formula, system, functional, remark, result
gaseous MoOBr⁺, "triplet, cation of: bromooxomolybdenum", r2SCAN-D4//ωB97X-D3(BJ), "the singlet is spin-contaminated, so the true gap is probably about twice this", triplet-to-singlet electronic energy change 0.17 eV
gaseous MoH(CO)2⁻, "triplet, anion of: dicarbonylhydridomolybdenum", r2SCAN-D4//ωB97X-D3(BJ), a ground state's spin is unsure, triplet-to-singlet electronic energy change -0.01 eV
gaseous RhCp(NH3), name: ammine(cyclopentadienyl)rhodium, PBE0-D3(BJ)//ωB97X-D3(BJ), "the singlet is spin-contaminated, so the true gap is probably about twice this", triplet-to-singlet electronic energy change 0.26 eV
gaseous Ru(Me-amd)2, "name: bis(N,N'-dimethylacetamidinato)ruthenium", r2SCAN-D4//ωB97X-D3(BJ), "the singlet is spin-contaminated, so the true gap is probably about twice this", triplet-to-singlet electronic energy change 0.27 eV
gaseous RuHF2⁻, "triplet, anion of: difluorohydridoruthenium", ωB97M-V//ωB97X-D3(BJ), "the singlet is spin-contaminated, so the true gap is probably about twice this", triplet-to-singlet electronic energy change 0.34 eV
gaseous MoCpMe2⁻, "triplet, anion of: (cyclopentadienyl)dimethylmolybdenum", PBE0-D3(BJ)//ωB97X-D3(BJ), "the singlet is spin-contaminated, so the true gap may differ much; a ground state's spin is unsure", triplet-to-singlet electronic energy change 0.18 eV
gaseous IrBr4⁻, "triplet, anion of: iridium tetrabromide", r2SCAN-D4//ωB97X-D3(BJ), "the singlet is spin-contaminated, so the true gap is probably about twice this", triplet-to-singlet electronic energy change 0.21 eV
gaseous Ir(NH2), name: amidoiridium, ωB97M-V//ωB97X-D3(BJ), "the singlet is spin-contaminated, so the true gap is probably about twice this", triplet-to-singlet electronic energy change 0.29 eV
gaseous ReOF2⁻, "triplet, anion of: difluorooxorhenium", PBE0-D3(BJ)//ωB97X-D3(BJ), a ground state's spin is unsure, triplet-to-singlet electronic energy change 0.08 eV
gaseous Ge(OH)⁻, "triplet, anion of: hydroxogermanium", ωB97M-V//ωB97X-D3(BJ), "the singlet is spin-contaminated, so the true gap is probably about twice this", triplet-to-singlet electronic energy change 0.18 eV
gaseous RhFCl2, name: dichlorofluororhodium, PBE0-D3(BJ)//ωB97X-D3(BJ), -, triplet-to-singlet electronic energy change 0.34 eV; ΔEel(triplet → quintet) 0.47 eV
gaseous WCp2, name: bis(cyclopentadienyl)tungsten, B2GP-PLYP-D3(BJ)//ωB97X-D3(BJ), "the singlet is spin-contaminated, so the true gap is probably about twice this", triplet-to-singlet electronic energy change 0.16 eV
gaseous IrO3⁻, "triplet, anion of: iridium trioxide", B2GP-PLYP-D3(BJ)//ωB97X-D3(BJ), "the singlet is spin-contaminated, so the true gap is probably about twice this", triplet-to-singlet electronic energy change 0.42 eV
gaseous Zr(NH2)⁻, "triplet, anion of: amidozirconium", PBE0-D3(BJ)//ωB97X-D3(BJ), "the singlet is spin-contaminated, so the true gap is probably about twice this", triplet-to-singlet electronic energy change 0.22 eV
gaseous VOCl2⁻, "triplet, anion of: dichlorooxovanadium", r2SCAN-D4//ωB97X-D3(BJ), "the singlet is spin-contaminated, so the true gap is probably about twice this", triplet-to-singlet electronic energy change 0.21 eV
gaseous Rh(N2)⁺, "triplet, cation of: (dinitrogen)rhodium", PBE0-D3(BJ)//ωB97X-D3(BJ), "the singlet is spin-contaminated, so the true gap is probably about twice this", triplet-to-singlet electronic energy change 0.38 eV